Calculated properties

Crystal  Case  Method  Remark  Result
reaction CpH* → (Cp)* + H* on Ni/Si-terminated NiSi(010) (axes b < a < c)  -  optB88-vdW//rev-vdW-DF2  the same calculation in rev-vdW-DF2 missed its lab check  activation energy from the adsorbed reactant 0.94 eV; ETS relative to the gas-phase reactant -1.28 eV
reaction IrO(cod)* → Ir(cod)* + O* on Ir(111)  cod: 1,5-cyclooctadiene  r²SCAN+rVV10//rev-vdW-DF2  the same calculation in rev-vdW-DF2 missed its lab check  activation energy from the adsorbed reactant 0.10 eV
dissociation step *Ti(HCl)(NH2)Cl3 → *Ti(NH2)Cl3 + *HCl on the (100) facet of TiN terminated by both N and Ti  -  RPBE//rev-vdW-DF2  freeing the products takes more than this barrier; only an estimate, as no saddle converged; a reactant or product has no intact minimum; the top lies below the separated reactants or products  activation energy from the adsorbed reactant -0.08 eV
reaction CH2OH* → CH2* + OH* on Si-terminated PtSi(011) (axes b < a < c)  -  rev-vdW-DF2  this method missed its lab check  activation energy from the adsorbed reactant 0.62 eV
CH3C(CH3)O* → CH3CCH3* + O* on W(110)  -  RPBE//rev-vdW-DF2  -  activation energy from the adsorbed reactant 0.19 eV; ETS relative to the gas-phase reactant -0.54 eV
Al(C2H5)F(ads) → Al(C2H5)(ads) + F(ads) on IrAl(110) with mixed Al/Ir termination  -  rev-vdW-DF2  this method missed its lab check  activation energy from the adsorbed reactant 0.90 eV
reaction Si(CH3)3(N(C(CH3)(NCH(CH3)2))(CH(CH3)2))* → iPr-amd* + Si(CH3)3* on Cu(111)  iPr-amd: N,N'-diisopropylacetamidinate  rev-vdW-DF2  this method missed its lab check; the surface itself rearranges  activation energy from the adsorbed reactant 1.57 eV; ETS relative to the gas-phase reactant 0.72 eV
surface step SiHI(ads) → SiH(ads) + I(ads) on CsCl-structured RuSi(110) with mixed Ru/Si termination  -  RPBE//rev-vdW-DF2  the saddle is mainly another motion than the bond's breaking  activation energy from the adsorbed reactant 0.12 eV
dissociation of adsorbed MoO2Cl into MoO2* and Cl* on Si-terminated t-MoSi2(112) (tetragonal)  -  rev-vdW-DF2  this method missed its lab check; the surface itself rearranges  activation energy from the adsorbed reactant 0.35 eV
the reaction Al(C2H5)(Cp)* → Al(C2H5)* + (Cp)* on Al/Co-terminated CoAl(110)  -  RPBE//rev-vdW-DF2  -  activation energy from the adsorbed reactant 0.33 eV
the reaction C2* → 2 C* on N-terminated ε-TaN(10-11)  -  rev-vdW-DF2  this method missed its lab check; a much lower path may exist  activation energy from the adsorbed reactant 3.37 eV
reaction NiO(EtCp)* → Ni(EtCp)* + O* on Ni(111)  -  r²SCAN+rVV10//rev-vdW-DF2  the same calculation in rev-vdW-DF2 missed its lab check  activation energy from the adsorbed reactant 0.29 eV
the reaction AlH(CH3)2* → AlH(CH3)* + CH3* on Al-terminated θ-CuAl2(001) precovered with 2.2 acac per nm²  1.83 nm² cell, acac: acetylacetonate  rev-vdW-DF2  this method missed its lab check on clean surfaces' barriers; the surface itself rearranges; the layer rearranges into a lower form than its reference; the layer has a lower arrangement that the search missed; counts from the reactant's rearranged layer  activation energy from the adsorbed reactant 0.03 eV
the reaction cyclo[C(CHCH)CHCHCHCHCH]* → cyclo[C(CHC)CHCHCHCHCH]* + H* on Ru(0001)  -  optB88-vdW//rev-vdW-DF2  the same calculation in rev-vdW-DF2 missed its lab check  activation energy from the adsorbed reactant 0.39 eV
reaction Al(hfac)(CH3)2* → Al(CH3)2* + hfac* on Rh(111)  hfac: hexafluoroacetylacetonate  r²SCAN+rVV10//rev-vdW-DF2  the same calculation in rev-vdW-DF2 missed its lab check; a bond is so stretched that an adsorbate may be little more than its pieces; DFT didn't follow the whole path; the slab's lower magnetic state isn't used  activation energy from the adsorbed reactant 1.17 eV
reaction Mo(EtCp)* → Mo(cyclo[C(CHCH3)CHCHCHCH])* + H* on Mo(110)  -  RPBE//rev-vdW-DF2  -  activation energy from the adsorbed reactant 0.36 eV